Computed values

* WMo2SnTe8 (Pm), As substituting for Te (site 8 of 8), 1 in 16: PBE+D3(BJ) substitution energy 0.42 eV
* Ga2Al3P5 (Cm), Zn substituting for Ga, 1 in 6: PBEsol+D3(BJ) (remark: doubtful: it includes the strain energy of another functional's geometry) substitution energy 1.11 eV
* orthorhombic Al1 Ga2 In5 Sb8 (Amm2, no. 38), Si-for-Ga substitution (Si_Ga), substitution level 1/4: r2SCAN+D4+SOC (remark: doubtful: it includes the strain energy of another functional's geometry) substitution energy 1.40 eV
* orthorhombic Al1 As1 In2 Sb2 (Imm2, no. 44), Zn-for-Al substitution (Zn_Al), in-plane biaxial strain of -4.5%, (001)-oriented ({001} in the tetragonal setting), 1 of 5 sites doped: PET-OMAD-S (machine-learned potential) substitution energy 0.41 eV
* half-Heusler ScNiSb, Ir-for-Ni substitution (Ir_Ni), substitution level 1/8: PET-OMat-S (machine-learned potential) substitution energy 0.10 eV
* tetragonal C2 Ge1 Si3 (I-4m2, no. 119), B-for-C substitution (B_C), substitution level 1/10: MACE-MPA-0 (machine-learned potential) substitution energy 0.49 eV
* hexagonal Os2 Sc1 (P63/mmc, no. 194), Hf-for-Sc substitution (Hf_Sc), substitution level 1/12: r2SCAN substitution energy -0.01 eV
* Be5Fe2Al4 (C2/m), Zn substituting for Be (site 3 of 3), 1 in 15: PET-MAD-S 1.6 (machine-learned potential) substitution energy 0.75 eV
* orthorhombic Al6 Ta1 Ti1 (Cmmm, no. 65), Sn-for-Al substitution (Sn_Al) (site 3 of 3), substitution level 1/24: r2SCAN substitution energy 1.12 eV
* rhombohedral Al1 Ga1 O3 (R3c, no. 161), Si-for-Ga substitution (Si_Ga), substitution level 1/8: PBE (remark: doubtful: it includes the strain energy of another functional's geometry) substitution energy 0.62 eV
* B2 PdCu, Co-for-Cu substitution (Co_Cu), substitution level 1/16: PET-OMat-S (machine-learned potential) substitution energy 0.56 eV
* InGa2As3 (P3m1), C substituting for As (site 5 of 6), 1 in 18: SCAN (remark: doubtful: it includes the strain energy of another functional's geometry) substitution energy 2.40 eV
* LuTaO4 (P2/c), La substituting for Lu, 1 in 4: PBEsol (remark: doubtful: it includes the strain energy of another functional's geometry) substitution energy 0.13 eV
* trigonal C1 N2 Ti2 V1 (P-3m1, no. 164), Bi-for-vanadium substitution (Bi_V), substitution level 1/4: PET-OMat-S (machine-learned potential) substitution energy 7.36 eV
* TiSiC2 (P3m1), In substituting for Si (site 2 of 3), 1 in 9: SevenNet-l3i5 (machine-learned potential) substitution energy 2.80 eV
* TiTaC2 (R-3m), P substituting for C, 1 in 14: PBEsol substitution energy 1.41 eV